Simulation summary

[RPBE//rev-vdW-DF2] the reaction CH3OH* → CH3O* + H* on Ru(0001) precovered with 1.9 (MeCp) per nm², 1.59 nm² cell: activation energy from the adsorbed reactant = 0.67 eV, reverse activation barrier from the separately adsorbed products = 1.16 eV
[rev-vdW-DF2] MeCpH* → MeCp* + H* on Ir(100), MeCpH: 1-methylcyclopentadiene (remark: this method missed its lab check): activation energy from the adsorbed reactant = 0.33 eV, apparent activation barrier, referenced to the gas-phase reactant = -2.76 eV